DFT results

the clean Rh(111) surface after uptake of 5.4 H atoms/nm² (cell area 0.75 nm²) was studied in r2SCAN+rVV10 (remark: its electronic state is in doubt; r2SCAN+rVV10's magnetism here may be an artefact), where its initial-state mean Bader charge of the surface rhodium atoms that go on to bond 1 added H equals -0.05 e, its avg. Bader partial charge, surface Rh carrying 1 added H, after modification equals 0.02 e, its initial mean bond distance to back-bonded Rh neighbours, intact bonds, for surface Rh that takes up 1 added H equals 2.668 Å and its mean interatomic distance along intact Rh–Rh back bonds in the modified surface, for surface Rh binding 1 added H equals 2.673 Å.
Within r2SCAN on HSE06 geometries, $\mathrm{N_{i}}$ in alpha-quartz SiO$_2$ (charge 0, spin 1/2, about C1 symmetry, nucleus: Si with 3 O at 1.60 Å and 1 N at 1.74 Å, 2.56 Å from the atom with the most spin) is found to have a spin density integrated over the atom's Voronoi cell of 0.008 electrons.
h-BN-like GaN with 33.3% Sc substitution on the cation sublattice, layers constrained to be planar (zero external stress, random alloy modelled by one Ga$_{32}$Sc$_{16}$N$_{48}$ SQS) was studied in r2SCAN+rVV10, where its unit-cell volume per cation site equals 23.41 Å3 and its c/a ratio equals 1.316.
Within r2SCAN ΔSCF, a Ga atom (with a share of the trapped electrons; neighbours O at 1.90, 1.95 and 2.03 Å; nearest metal Zn at 2.57 Å; 1.79 Å from the defect) at an O vacancy holding one H (charge -1; as H on metal; the missing O was bonded to 2 Ga and 1 Zn; nearest metals Zn at 1.6 Å, Ga at 1.8 Å, Ga at 1.9 Å, Zn at 3.2 Å and In at 3.3 Å) in non-crystalline InGaZnO$_4$ (remark: not checked against measurements; a learned potential made the glass; it may ionize in a larger cell; metals trap two of the electrons, and in HSE06 such forms are almost never as stable as charge +1; without the cell's charged background, about 0.2 eV higher per unit of positive charge) is found to have a gallium 2p core-level binding energy minus its mean value in the film without defects of -0.56 eV.
Within ωB97M-V//PBE0-D3(BJ), the gas-phase reaction SiCl3N(CH3)2 → SiCl3NCH3 + CH3 is found to have an enthalpy change for the reaction at 298 K of 366.1 kJ/mol.
Within scalar-relativistic r2SCAN, a pair of neutral He and Cd atoms in vacuum (screened-to-unscreened ratio of the internuclear potential, for the lowest state found) (remark: not checked against measurements) is found to have a screening function χ at an internuclear separation of 0.07 Å of 0.567, a screening function χ at an internuclear separation of 0.1 Å of 0.470, a screening function χ at an internuclear separation of 0.125 Å of 0.405, a screening function χ at an internuclear separation of 0.15 Å of 0.353, a screening function χ at an internuclear separation of 0.2 Å of 0.279 and a screening function χ at an internuclear separation of 0.25 Å of 0.227.
SnS-structured monolayer SnSe (under +2% uniaxial strain along the armchair direction, zigzag lattice constant fixed, relaxed from a polar initial structure) was studied in r2SCAN+rVV10 (remark: not checked against measurements), where its valence band maximum relative to the vacuum above (at 0.78 of the way from Γ to X) equals -4.733 eV and its E$_{CBM}$(0.80 Γ→Y) − E$_{vac}$ (top side) equals -3.292 eV.
Within r2SCAN meta-GGA, an In atom (neighbours O at 2.05, 2.14, 2.17, 2.32, 2.42 and 2.42 Å; nearest metal Zn at 3.19 Å; 2.65 Å from the defect) at interstitial H (charge +1; as a hydroxyl; nearest metals In at 2.6 Å, In at 2.7 Å, In at 2.7 Å, Zn at 2.8 Å and Ga at 3.2 Å) in amorphous In-Ga-Zn oxide (In:Ga:Zn = 2:1:1) (remark: not checked against measurements; a learned potential made the glass; without the cell's charged background, about 0.2 eV higher per unit of positive charge; with the core hole its sign may differ) is found to have an initial-state In 1s core-level shift (CLS) from the mean In binding energy in the defect-free film of 0.72 eV and an initial-state In 1s core-level shift (CLS) from the same atom's binding energy in the pristine structure of 0.44 eV.
Within r2SCAN+rVV10//rev-vdW-DF2, the reaction Ru(EtCp)2* + H* → Ru(EtCp)* + EtCpH* on Ru(0001) precovered with 5.0 H per nm² (1.59 nm² cell, EtCpH: 1-ethylcyclopentadiene) (remark: the same calculation in rev-vdW-DF2 missed its lab check on clean surfaces' barriers; the search may have missed a lower arrangement of the layer; the clean surface's value is doubtful; only an estimate, as no saddle converged; the clean surface's cell may differ in width; it binds differently on the clean surface) is found to have a change in transition-state energy from the clean surface, with both energies relative to the gas of 0.58 eV.
Within HISS, a vacancy of N next to a vacancy of Si in β-Si3N4 (P63/m) (on the N site with 3 Si neighbours at a mean 1.73 Å, net spin 3 μB at charge +2 and 2 μB at charge +1) (remark: the same atoms are lower as another defect; the spin is unsure) is found to have a mass-weighted atomic displacement between the relaxed +2 and +1 charge states of 1.07 amu^½ Å and a largest single-atom relaxation between charge states +2 and +1 of 0.11 Å.
the gas-phase reaction Ir(acac)(cod) → Ir(cod) + acac (acac: acetylacetonato, cod: 1,5-cyclooctadiene) was studied in a collision-limit estimate on ωB97M(2)//PBE0-D3(BJ) (remark: not checked against measurements), where its upper-bound log10 k(p→∞) at 200 °C, with k in s⁻¹ equals -35.0, its upper-bound log10 k(p→∞) at 300 °C, with k in s⁻¹ equals -25.1 and its upper-bound log10 k(p→∞) at 400 °C, with k in s⁻¹ equals -18.1.
The reaction Si-CH3 + NH3 → Si-NH2 + CH4 of one molecule with one Si-CH3 bond in organosilicate glass (SiCOH) with one methyl group to each Si (modelled as Si22C22O33H66) (at one 1.83 Å bond picked as typical, with the attacked Si bonded to 3 O and 1 C, and the leaving C to 3 H and 1 Si at angles of 110°, 111° and 111° to the bond, in the product) was studied in r2SCAN+rVV10 (remark: the glass is a bond-switching model; the molecule splits at another bond first), where its internuclear distance r between the attacked silicon and the nitrogen of the attacking molecule equals 1.69 Å.
SiH$_2$N(CH$_3$)$_2$* → N(CH$_3$)$_2$* + SiH$_2$* on the Si-terminated C49-TiSi$_2$(021) surface (a < c < b) was studied in harmonic transition-state theory on RPBE//rev-vdW-DF2 (remark: no saddle was found on the path), where its log10 of the rate constant of the forward reaction in s⁻¹ at 200 °C equals 12.4, its log10 of the rate constant of the forward reaction in s⁻¹ at 300 °C equals 12.9, its log10 of the rate constant of the forward reaction in s⁻¹ at 400 °C equals 13.1 and its log10 of the reverse rate coefficient in s⁻¹ per surface site at 300 °C, for unit coverages of the reacting species equals 9.9.
$\mathrm{Mo_{i}}$ in h-BN (P6$_3$/mmc) was studied in DD-RSH-CAM (remark: a lower state may be missing; this method missed its lab check on levels), where its FWHM at 300 K of the luminescence from hole capture by a centre of charge 0 equals 0.49 eV.
Within RPBE on r2SCAN geometries, interstitially incorporated B in amorphous WN (initial guess: largest voids, structure relaxed, mean across sites) (remark: not checked against measurements; a learned potential made the glass; the glass settled further at some sites) is found to have a solution energy relative to bulk B of 0.26 eV.
Within transition-state theory on r2SCAN+rVV10, the reaction Mo(cht)(CO)3 → Mo(cht)(CO)2* + CO* (Mo(cht)(CO)3 = tricarbonyl(cycloheptatriene)molybdenum) on W(110) (clean surface) (1.13 nm² supercell, gas pressure 10 Pa) (remark: this method missed its lab check on sticking probabilities; the adsorbed molecule has a nearly broken bond; with estimated vibrations) is found to have a log10 of the frequency factor for reaction of the adsorbed molecule in s⁻¹ at 250 °C of 13.2 and a lg(k/s⁻¹) for the reaction starting from the adsorbed state, 250 °C of 8.4.
Within r2SCAN+rVV10, wurtzite AlN with Mg on 16.7% of the cation sites and Ta on 8.33% of the cation sites ((0001) film at +2% biaxial strain, one quasi-random Al36Mg8Ta4N48 cell) is found to have a mean Z*$_⊥$(N), perpendicular to c of -2.56 e and a mean Z*$_{33}$ of N (3 ∥ c) of -2.78 e.
Within HSE06 on r2SCAN geometries, an In atom (bonded to 5 O at 2.06 to 2.52 Å) in amorphous indium gallium zinc oxide with an atomic ratio of In:Ga:Zn = 4:2:3 (non-defective cell, melt-quench realization 4) (remark: such values missed their lab check, which had only other elements; a learned potential made the glass) is found to have a ¹¹⁵In quadrupolar coupling constant C_Q of -223 MHz.
Within HSE06 hybrid DFT, $\mathrm{C_{i}}$ in α-TeO$_2$ (P4$_1$2$_1$2) (remark: a lower state may be missing; the host's gap may be too narrow; this method missed its lab check) is found to have a transition level ε(+4/+2) measured from the VBM of 1.97 eV, a transition level ε(+4/+2) measured down from the CBM of 2.24 eV, a transition level ε(+2/0) measured from the VBM of 2.75 eV, a transition level ε(+2/0) measured down from the CBM of 1.46 eV, a transition level ε(0/-1) measured from the VBM of 3.09 eV and a transition level ε(0/-1) measured down from the CBM of 1.11 eV.
Within ωB97X-D3(BJ), the gas-phase adduct of TaF$_5$ with CH$_3$OH preceding protonolysis to Ta(CH$_3$O)F$_4$ and HF (in the singlet electronic state) is found to have a separation of the hydrogen and fluorine atoms between which the reaction forms a bond of 2.33 Å and a H–F Mayer BO (bond made in the reaction) of 0.00.
B2H6 adsorbed on Si0.5Ge0.5(100)-(2×1), with one H on each dimer atom (coverage 0.82 per nm², intact) was studied in HSE06-D3//r2SCAN+rVV10 (remark: not checked against measurements; one random arrangement of the alloy), where its binding energy to the surface (negative if bound) equals -0.27 eV.
Within rev-vdW-DF2, an adlayer of C2H4 on Si-terminated IrSi(011) (axes b < a < c) (1.57 nm² cell) (remark: not checked against measurements; a forced packing, past saturation) is found to have an E$_{ads}$ per adsorbate at 6.4 nm⁻² (average, negative = bound) of -0.85 eV and an E$_{ads}$ per adsorbate at 7.6 nm⁻² (average, negative = bound) of -0.24 eV.
Within DD-PBE0 on HSE06 geometries, P on N's site next to a vacancy of N in wurtzite GaN (P63mc) (charge 0, spin 1/2, about Cs symmetry, nucleus: Ga with 2 N at 1.96 Å, 1 P at 2.26 Å and 1 Ga at 2.65 Å, 3.15 Å from the atom with the most spin) is found to have a C$_Q$(⁶⁹Ga) of 14.6 MHz and a spin density integrated over the atom's Voronoi cell of 0.140 electrons.
Within TASK on r2SCAN geometries, InGaZnO$_4$ (R3m) doped with germanium to 7.7×10²⁰ atoms/cm³ (6.25% of the zinc sites) (crystalline, Ga and Zn in distinct layers, ordered neutral dopants, lattice constants fixed at pristine r2SCAN values, SOC neglected) (remark: not checked against measurements) is found to have a M$_{rms}$·V$_{cell}$ for dopant scattering of electrons (q = 0.60 Å⁻¹, states 1.09 eV from E$_c$) of 82 eV Å³.
a (210)-oriented RuSi surface (Pm$\bar{3}$m) (outer planes as cut: Ru/Si/Ru/Si at depths of 0.0/0.7/1.3/2.0 Å) was studied in rev-vdW-DF2 (remark: not checked against measurements), where its specific surface energy (at mid-range chemical potentials) equals 2.51 J/m^2, its specific surface energy (Si-poor limit) equals 2.40 J/m^2 and its specific surface energy (Si-rich limit) equals 2.63 J/m^2.
SiH$_3$F on the Co/Si-terminated (100) surface of CoSi was studied in rev-vdW-DF2 (remark: some starts fell apart, so it may be short-lived), where its shortest Si-Co distance (adsorbate Si, surface Co) equals 2.30 Å, its shortest H-Co distance (adsorbate H, surface Co) equals 1.51 Å, its F–Si bond length in the adsorbate equals 1.63 Å and its maximum Si–H bond distance in the adsorbate equals 1.83 Å.
V_O with 2 added H near the a-HfO$_2$/a-In$_2$O$_3$ interface (at a depth of 2.0 Å in amorphous HfO$_2$ from interface 1) was studied in HSE06 hybrid DFT (remark: one site in one model; one charge is only metastable; the passivant doesn't stay bonded at the defect; this method missed its lab check), where its E$_t$ − E$_v$ (+4/+2), a-In$_2$O$_3$ equals 2.99 eV.
Within r2SCAN on r2SCAN+rVV10 geometries, the reaction Si-C + H2 → Si-H + H-C of one molecule with one Si-C bond in hydrogenated amorphous silicon-carbon alloy (a-SiC:H) with 42 at.% H (model composition Si$_{40}$C$_{44}$H$_{60}$) (at one 1.94 Å bond picked for a low transition state, with the attacked Si bonded to 3 C and 1 Si, and the leaving C to 1 H and 3 Si at angles of 105°, 111° and 112° to the bond) (remark: the same calculation in r2SCAN+rVV10 missed its lab check on reaction energies; the glass is a bond-switching model) is found to have an energy change on reaction, starting from the free gas and the gas-free glass (negative when favoured) of -0.09 eV.
Within r2SCAN+rVV10, free-standing TiO$_2$ in the rutile structure (P42/mnm, (100) slab, thickness = 3 cation layers) (no adsorbates) (remark: not checked against measurements) is found to have a specific surface energy (mean of both faces) of 1.26 J/m^2 and an abs(E$_{vac}$(top face) − E$_{vac}$(bottom face)) of 0.00 eV.
Within PBE0-D3(BJ)//ωB97X-D3(BJ), the gas-phase dissociative electron attachment e⁻ + InH(NMe3) → In(NMe3) + H⁻ (remark: not checked against measurements) is found to have a 0 K thermochemical threshold energy of 1.90 eV.
interstitial O in a stack of amorphous Al2O3 between TiN(001) electrodes with 5.2 more O per nm² (3.2 Å inside the electrode from interface 1, 8.6×10¹³ per cm²) was studied in DFT (PBEsol) (remark: one site in one model), where its Bader partial charge of O equals -1.11 e.
Within ωB97M-V//ωB97X-D3(BJ), the dipolar dissociation (DD) channel e⁻ + RuO$_2$H → O⁻ + [Ru(O)H]⁺ + e⁻ (gas phase) (remark: not checked against measurements; unsure, as CCSD(T) disagrees; a ground state's spin is unsure) is found to have a 0 K thermochemical threshold energy of 12.43 eV.